Simulation summary

We ran DFT-PBEsol on ZrIr$_3$ in Pm$\bar{3}$m (cell parameters taken from TiIr$_3$) and found that its mean density of states in a window of roughly ±0.2 eV centred on E$_F$ is 0.598 states/eV per atom, its mean Fermi speed is 5.833 10⁵ m/s, its modulus of rigidity (Hill average) is 215.2 GPa, its VRH-averaged elastic modulus E is 552.8 GPa, its C$_{11}$ is 609.2 GPa and its C$_{12}$ is 335.8 GPa.
We ran DFT-r2SCAN on Pt$_2$Si in I4/mmm (at 6 GPa) and found that its mean density of states in a window of roughly ±0.2 eV centred on E$_F$ is 0.234 states/eV per atom and its mean Fermi speed is 11.11 10⁵ m/s.
We ran DFT-r2SCAN on MgLi$_2$In in Fm$\bar{3}$m and found that its mean density of states in a window of roughly ±0.2 eV centred on E$_F$ is 0.281 states/eV per atom and its mean Fermi speed is 10.69 10⁵ m/s.
We ran DFT-r2SCAN on LaAg$_3$B$_2$ in P6/mmm and found that its mean density of states in a window of roughly ±0.2 eV centred on E$_F$ is 0.468 states/eV per atom, its modulus of rigidity (Hill average) is 50.08 GPa, its VRH-averaged elastic modulus E is 131.3 GPa, its C$_{11}$ is 178.2 GPa, its C$_{12}$ is 80.00 GPa and its C$_{13}$ is 95.13 GPa.